Simulation summary

monoclinic Ag2Mo3Te3O16 (C2, no. 5) was studied in r²SCAN, where its 5p-projected electron count per Te site in the occupied bands equals 1.8, its centre of gravity of the occupied Te 5p states with respect to the top of the valence band equals -4.99 eV, its 2p-projected electron count per O site in the occupied bands equals 4.8 and its centre of gravity of the occupied O 2p states with respect to the top of the valence band equals -3.45 eV.
C11H15ClN4O2 (P-1) was studied in r2SCAN+rVV10, where its 2p-projected electron count per C site in the occupied bands equals 2.8, its centre of gravity of the occupied C 2p states with respect to the top of the valence band equals -4.79 eV, its 1s-projected electron count per H site in the occupied bands equals 0.7, its centre of gravity of the occupied H 1s states with respect to the top of the valence band equals -4.68 eV, its 2p-projected electron count per O site in the occupied bands equals 4.4 and its centre of gravity of the occupied O 2p states with respect to the top of the valence band equals -3.44 eV.
tetragonal MgCN2 (I-42d, no. 122) was studied in r²SCAN, where its 2p-projected electron count per C site in the occupied bands equals 1.9, its centre of gravity of the occupied C 2p states with respect to the top of the valence band equals -4.45 eV, its 2p-projected electron count per N site in the occupied bands equals 4.2 and its centre of gravity of the occupied N 2p states with respect to the top of the valence band equals -2.95 eV.
BaMg2Au2Ga2 (R-3m) was studied in r²SCAN, where its 4p-projected electron count per Ga site in the occupied bands equals 3.0 and its Ga 4p-band center vs. EF (occupied states) equals -2.36 eV.
tetragonal La2NiPtC (P4/mmm, no. 123) was studied in r²SCAN, where its 5d-projected electron count per Pt site in the occupied bands equals 9.0, its Pt 5d-band center vs. EF (occupied states) equals -3.09 eV, its 2p-projected electron count per C site in the occupied bands equals 3.3 and its C 2p-band center vs. EF (occupied states) equals -3.09 eV.
tetragonal Hf8RhPd3 (P4/mmm, no. 123) was studied in r²SCAN, where its 5d-projected electron count per Hf site in the occupied bands equals 3.0, its Hf 5d-band center vs. EF (occupied states) equals -1.88 eV, its 4d-projected electron count per Rh site in the occupied bands equals 8.3, its Rh 4d-band center vs. EF (occupied states) equals -3.10 eV, its 4d-projected electron count per Pd site in the occupied bands equals 9.2 and its Pd 4d-band center vs. EF (occupied states) equals -3.92 eV.
Within r2SCAN+rVV10, orthorhombic LuScS2Br2 (Pmm2, no. 25) is found to have a 5d-projected electron count per Lu site in the occupied bands of 1.9, a 4f-projected electron count per Lu site in the occupied bands of 14, a centre of gravity of the occupied Lu 4f states with respect to the top of the valence band of -3.54 eV, a 3d-projected electron count per Sc site in the occupied bands of 1.6, a 3p-projected electron count per S site in the occupied bands of 4.8 and a centre of gravity of the occupied S 3p states with respect to the top of the valence band of -1.88 eV.
Within r²SCAN, tetragonal Sc2RuZnC (P4/mmm, no. 123) is found to have a 2p-projected electron count per C site in the occupied bands of 3.4 and a C 2p-band center vs. EF (occupied states) of -4.09 eV.
Within r2SCAN+rVV10, monoclinic KAgBiCl6 (C2, no. 5) is found to have a 6p-projected electron count per Bi site in the occupied bands of 1.8, a 3p-projected electron count per Cl site in the occupied bands of 5.5 and a centre of gravity of the occupied Cl 3p states with respect to the top of the valence band of -1.86 eV.
tetragonal ScFeGa5 (P4/mmm, no. 123) was studied in r²SCAN, where its 4p-projected electron count per Ga site in the occupied bands equals 2.1 and its Ga 4p-band center vs. EF (occupied states) equals -3.90 eV.
Within r2SCAN+rVV10, Ag2InTe3 (Cc) is found to have a 4d-projected electron count per Ag site in the occupied bands of 9.8, an Ag 4d-band center vs. EF (occupied states) of -4.04 eV, a 5s-projected electron count per In site in the occupied bands of 1.1, an In 5s-band center vs. EF (occupied states) of -5.98 eV, a 5p-projected electron count per In site in the occupied bands of 1.7 and a 5s-projected electron count per Te site in the occupied bands of 1.8.
CsLiNp2Te4 (Cmcm) was studied in r2SCAN+rVV10, where its 5p-projected electron count per Cs site in the occupied bands equals 6.0, its centre of gravity of the occupied Cs 5p states with respect to the top of the valence band equals -8.51 eV, its 6d-projected electron count per Np site in the occupied bands equals 2.0, its 5f-projected electron count per Np site in the occupied bands equals 4.2, its centre of gravity of the occupied Np 5f states with respect to the top of the valence band equals -0.70 eV and its 5s-projected electron count per Te site in the occupied bands equals 1.7.
monoclinic CaLa2ZrAs4 (P2/m, no. 10) was studied in r2SCAN+rVV10, where its 4p-projected electron count per As site in the occupied bands equals 4.0 and its As 4p-band center vs. EF (occupied states) equals -1.93 eV.
Within r²SCAN, Cs2Rb5Au3O2 (I4/mmm) is found to have a 2p-projected electron count per O site in the occupied bands of 5.4 and a centre of gravity of the occupied O 2p states with respect to the top of the valence band of -0.47 eV.
monoclinic RhPd8Au2 (C2/m, no. 12) was studied in r²SCAN, where its 4d-projected electron count per Rh site in the occupied bands equals 8.2, its Rh 4d-band center vs. EF (occupied states) equals -2.37 eV, its 4d-projected electron count per Pd site in the occupied bands equals 9.3, its Pd 4d-band center vs. EF (occupied states) equals -2.45 eV, its 5d-projected electron count per Au site in the occupied bands equals 9.7 and its Au 5d-band center vs. EF (occupied states) equals -4.25 eV.
Within r²SCAN, orthorhombic Ca3Cd2Tl (Cmmm, no. 65) is found to have a 4d-projected electron count per Cd site in the occupied bands of 10, a Cd 4d-band center vs. EF (occupied states) of -8.96 eV, a 6s-projected electron count per Tl site in the occupied bands of 1.8, a Tl 6s-band center vs. EF (occupied states) of -6.60 eV, a 6p-projected electron count per Tl site in the occupied bands of 3.3 and a Tl 6p-band center vs. EF (occupied states) of -1.39 eV.
Within r²SCAN, Fe4Ni7Cu (P-1) is found to have a 3d-projected electron count per Fe site in the occupied bands of 6.7, a Fe 3d-band center vs. EF (occupied states) of -3.28 eV, a 3d-projected electron count per Ni site in the occupied bands of 8.8, a Ni 3d-band center vs. EF (occupied states) of -2.32 eV, a 3d-projected electron count per Cu site in the occupied bands of 9.7 and a Cu 3d-band center vs. EF (occupied states) of -3.28 eV.
Within r2SCAN+rVV10, NiRu3Sb12 (R-3) is found to have a 3d-projected electron count per Ni site in the occupied bands of 8.9, a Ni 3d-band center vs. EF (occupied states) of -2.11 eV, a 4d-projected electron count per Ru site in the occupied bands of 7.7, a Ru 4d-band center vs. EF (occupied states) of -1.85 eV, a 5s-projected electron count per Sb site in the occupied bands of 1.7 and a Sb 5s-band center vs. EF (occupied states) of -8.99 eV.
monoclinic ScPd8Ga2 (C2/m, no. 12) was studied in r²SCAN, where its 4p-projected electron count per Ga site in the occupied bands equals 2.1 and its Ga 4p-band center vs. EF (occupied states) equals -3.87 eV.
orthorhombic LaRhAl (Pnma, no. 62) was studied in r²SCAN, where its 3p-projected electron count per Al site in the occupied bands equals 1.9 and its Al 3p-band center vs. EF (occupied states) equals -2.41 eV.
Within r2SCAN+rVV10, BaCeS3 (Pnma) is found to have a 5p-projected electron count per Ba site in the occupied bands of 6.0, a centre of gravity of the occupied Ba 5p states with respect to the top of the valence band of -11.71 eV, a 5d-projected electron count per Ce site in the occupied bands of 2.2, a 4f-projected electron count per Ce site in the occupied bands of 1.0, a centre of gravity of the occupied Ce 4f states with respect to the top of the valence band of -0.68 eV and a 3p-projected electron count per S site in the occupied bands of 4.8.
ZrTi2Sb3 (Pmc21) was studied in r²SCAN, where its 4d-projected electron count per Zr site in the occupied bands equals 3.1, its Zr 4d-band center vs. EF (occupied states) equals -2.26 eV, its 3d-projected electron count per Ti site in the occupied bands equals 2.9, its Ti 3d-band center vs. EF (occupied states) equals -1.62 eV, its 5s-projected electron count per Sb site in the occupied bands equals 1.6 and its Sb 5s-band center vs. EF (occupied states) equals -9.63 eV.
Within r2SCAN+rVV10, monoclinic Sr2Au2Sb (C2/m, no. 12) is found to have a 5d-projected electron count per Au site in the occupied bands of 9.8, an Au 5d-band center vs. EF (occupied states) of -4.39 eV, a 5s-projected electron count per Sb site in the occupied bands of 1.8, a Sb 5s-band center vs. EF (occupied states) of -9.26 eV, a 5p-projected electron count per Sb site in the occupied bands of 4.5 and a Sb 5p-band center vs. EF (occupied states) of -2.37 eV.
Within r²SCAN, hexagonal Hf3RhPd2Ga3 (P-6, no. 174) is found to have a 5d-projected electron count per Hf site in the occupied bands of 2.9, a Hf 5d-band center vs. EF (occupied states) of -2.77 eV, a 4d-projected electron count per Rh site in the occupied bands of 8.2, a Rh 4d-band center vs. EF (occupied states) of -3.34 eV, a 4d-projected electron count per Pd site in the occupied bands of 9.1 and a Pd 4d-band center vs. EF (occupied states) of -4.12 eV.
Within r²SCAN, rhombohedral AuZn2Sn4 (R-3m, no. 166) is found to have a 5p-projected electron count per Sn site in the occupied bands of 2.8 and a Sn 5p-band center vs. EF (occupied states) of -3.31 eV.
orthorhombic La3Zn2Si3 (Cmcm, no. 63) was studied in r²SCAN, where its 5d-projected electron count per La site in the occupied bands equals 2.4, its La 5d-band center vs. EF (occupied states) equals -1.92 eV, its 4f-projected electron count per La site in the occupied bands equals 0.1, its La 4f-band center vs. EF (occupied states) equals -1.66 eV, its 3d-projected electron count per Zn site in the occupied bands equals 9.9 and its Zn 3d-band center vs. EF (occupied states) equals -7.58 eV.
monoclinic CaAl2O4 (P21, no. 4) was studied in r²SCAN, where its 3p-projected electron count per Al site in the occupied bands equals 0.7, its centre of gravity of the occupied Al 3p states with respect to the top of the valence band equals -2.88 eV, its 2p-projected electron count per O site in the occupied bands equals 5.3 and its centre of gravity of the occupied O 2p states with respect to the top of the valence band equals -1.87 eV.
Within r²SCAN, orthorhombic TbPdAs (Pnma, no. 62) is found to have a 5d-projected electron count per Tb site in the occupied bands of 2.1, a Tb 5d-band center vs. EF (occupied states) of -3.25 eV, a 4d-projected electron count per Pd site in the occupied bands of 9.3, a Pd 4d-band center vs. EF (occupied states) of -3.49 eV, a 4s-projected electron count per As site in the occupied bands of 1.5 and an As 4s-band center vs. EF (occupied states) of -11.87 eV.
Within r²SCAN, Ti3V2Ga6 (Pmmn) is found to have a 4p-projected electron count per Ga site in the occupied bands of 2.3 and a Ga 4p-band center vs. EF (occupied states) of -3.25 eV.
Within r2SCAN+rVV10, Cs2IrI2Cl4 (I4/mmm) is found to have a 5p-projected electron count per Cs site in the occupied bands of 6.0, a Cs 5p-band center vs. EF (occupied states) of -7.09 eV, a 5d-projected electron count per Ir site in the occupied bands of 7.3, an Ir 5d-band center vs. EF (occupied states) of -2.70 eV, a 5p-projected electron count per I site in the occupied bands of 5.2 and an I 5p-band center vs. EF (occupied states) of -1.55 eV.
Within r2SCAN+rVV10, triclinic Ba3InN (P-1, no. 2) is found to have a 5p-projected electron count per Ba site in the occupied bands of 5.9, a Ba 5p-band center vs. EF (occupied states) of -13.78 eV, a 5s-projected electron count per In site in the occupied bands of 1.5, an In 5s-band center vs. EF (occupied states) of -4.89 eV, a 5p-projected electron count per In site in the occupied bands of 2.8 and an In 5p-band center vs. EF (occupied states) of -0.80 eV.
hexagonal LaCu3Ga2 (P63/mmc, no. 194) was studied in r²SCAN, where its 5d-projected electron count per La site in the occupied bands equals 2.2, its La 5d-band center vs. EF (occupied states) equals -1.99 eV, its 4f-projected electron count per La site in the occupied bands equals 0.1, its La 4f-band center vs. EF (occupied states) equals -1.50 eV, its 3d-projected electron count per Cu site in the occupied bands equals 9.7 and its Cu 3d-band center vs. EF (occupied states) equals -3.25 eV.